alpha-Al2O3 (R-3c, no. 167), defect pair of N at the O position and F at the O position, charge -1, spin 1/2, about C1 symmetry, nucleus: O with 4 Al at 1.84 to 2.09 Å, 2.09 Å from the atom with the most spin
functional: HSE06 hybrid DFT
remark: this charge is never the stable one
oxygen-17 hyperfine interaction tensor eigenvalue closest to zero: -58.2 MHz
¹⁷O HFC principal value A_ii (second largest in magnitude): -58.3 MHz
oxygen-17 hyperfine interaction tensor eigenvalue farthest from zero: -70.1 MHz
core-polarization contribution to the ¹⁷O isotropic hyperfine coupling constant: 1.94 MHz